Calculations on Cu4In3Sn (Pmm2) with DFT-PBE yield a D(E) averaged from about 0.2 eV below to about 0.2 eV above E_F of 0.332 states/eV per atom.
With DFT-PBEsol, we obtain for D022 VPt3 (I4/mmm) a D(E) averaged from about 0.2 eV below to about 0.2 eV above E_F of 0.930 states/eV per atom, a Fermi velocity averaged over the Fermi surface of 3.088 10⁵ m/s, a spin polarisation in the vicinity of the Fermi level of 26.42 % and a highest spin magnetic moment among all atomic sites of 0.485 μ_B. When VPt3 (phase not stated) is measured, the ordered moment is 1 μB (for V, 1.7 K, atomically ordered).
Calculations on tetragonal RuCuAl₄ (#123) (-0.75% biaxial strain in the (110) plane) with SCAN yield a D(E) averaged from about 0.2 eV below to about 0.2 eV above E_F of 0.324 states/eV per atom.
With DFT-PBEsol, we obtain for tetragonal RuNiAl₂ (#123) (+0.8% biaxial strain in the (001) plane) a D(E) averaged from about 0.2 eV below to about 0.2 eV above E_F of 0.350 states/eV per atom, a Fermi velocity averaged over the Fermi surface of 5.278 10⁵ m/s, a strain energy of 1.669 meV/atom and an average in-plane stress (tensile positive) of 2.550 GPa.
Calculations on hexagonal MoPI (#187) (at 2 GPa) with rev-vdW-DF2 yield a D(E) averaged from about 0.2 eV below to about 0.2 eV above E_F of 0.748 states/eV per atom.
Calculations on trigonal LaScAlN₃ (#156) (on the lattice of YScAlN3) with DFT-PBE yield a D(E) averaged from about 0.2 eV below to about 0.2 eV above E_F of 0.062 states/eV per atom.
With PBE+D3(BJ), we obtain for hexagonal NbSTe (#187) a D(E) averaged from about 0.2 eV below to about 0.2 eV above E_F of 1.160 states/eV per atom.
Calculations on trigonal In₂GaNAs₂ (#156) (at 1.5 GPa) with DFT-PBE yield a D(E) averaged from about 0.2 eV below to about 0.2 eV above E_F of 0.182 states/eV per atom.